{"compound": "SnGe5Se5Te", "space_group": "No. 10", "system": "at 1 GPa", "method": "r2SCAN meta-GGA", "longest center-to-vertex distance in the Te coordination polyhedron [Å]": 2.907, "volume strain εV [%]": -1.685}